When an In atom (bonded to 5 O; 3.32 Å from the defect) at interstitial H (charge -1; as a hydroxyl; nearest metals Zn at 2.2 Å, Zn at 2.3 Å, Zn at 2.4 Å, Zn at 2.6 Å and In at 2.8 Å) in amorphous In-Zn-O with In:Zn = 1:3 is calculated with DFT (r2SCAN) (remark: not checked against measurements; a learned potential made the glass; it may ionize in a larger cell; metals trap two of the electrons, and in HSE06 such forms are almost never as stable as charge +1; without the cell's charged background, about 0.2 eV higher per unit of positive charge; with the core hole its sign may differ), the ΔE_B(In 1s, initial state) with respect to the pristine-film In average is -0.09 eV and the initial-state In 1s core-level shift (CLS) from the same atom's binding energy in the pristine structure is 0.04 eV.

We ran rev-vdW-DF2 on r²SCAN+rVV10 geometries on the reaction Si-N + HCl → Si-Cl + H-N of one molecule with one Si-N bond in H-containing amorphous SiOCN (11 at.% H, simulated as Si40O40N18C10H14) (at one 1.72 Å bond picked for a low transition state, with the attacked Si bonded to 1 O and 3 N, and the leaving N to 1 H and 2 Si at angles of 116° and 116° to the bond) (remark: barely checked against measurements; the glass is a bond-switching model; probably about 0.2 eV too low, to judge by coupled cluster on molecules; the highest of 2 saddles; the attacked bond doesn't fully break) and found that its TS energy (relative to the isolated molecule and bare glass) is -0.46 eV and its energy barrier relative to the most stable pre-reaction complex at the bond is 0.09 eV.

We ran ωB97M-V/SMD//B3LYP-D4 with no outer waters on the [WF6(OH)]⁻ anion in water (capped octahedral, singlet) and found that its intrinsic atomic orbital partial charge on tungsten is 2.49 e, its mean IAO ligand charge ⟨q(F)⟩ is -0.53 e, its intrinsic atomic orbital (IAO) charge of the hydroxo ligand is -0.28 e and its most positive H atomic charge (IAO) is 0.431 e.

When an N atom (bonded to 2 C and Hf, and to Mo of the surface) of intact adsorbed Hf(NMe2)4 on Mo(110)-(2×1) with 0.5 ML of O in threefold hollow sites (coverage 0.89 per nm²) is calculated with RPBE ΔSCF on r²SCAN+rVV10 geometries (remark: not checked against measurements; partly dissociated, with a bond stretched by over 18%; at best metastable, as a reacted form is lower), the N 1s core-level shift relative to N bonded to 2 C and Hf in gas-phase Hf(NMe2)4 (adsorbate-free surface's work function added) is 0.24 eV.